Calculated properties

Compound, Case, Method, Remark, Segregation energy from a substitutional site in bulk Rh (negative if bound) (most stable site) [eV]
Ta segregant at the O-terminated Rh(111)/SiO₂(0001) coincidence interface (SiO₂ as α-quartz), "areal solute density 1/0.81 nm⁻², commensurate 13:4 surface cells, θ = 13.9°, ε(SiO₂) = -1.5%, -1.5%", r²SCAN, "not checked against measurements; an idealized interface, with no sites tried inside the SiO2", -1.88